crystal	case	method	remark	ground-state q_Bader(C) [e]	C Bader charge (core-hole state, incl. hole charge) [e]	core-hole-induced increase in the adsorbate's Bader electron count (overestimates CT)
dried a-SiO2 with strained, exposed Si atoms and 1.4 free OH groups per nm²	C atom (in C3H7Cl2Si; bonded to 3 H and C) of reacted Si(nPr)Cl3 (split into C3H7Cl2Si (on O) and Cl (on Si)), surface concentration Γ = 0.69 nm⁻²	r²SCAN on r²SCAN+rVV10 geometries	one small patch, and a learned potential made the glass; the surface is metastable, as it has a lower form; other products may be lower	-0.07	-1.07	0.07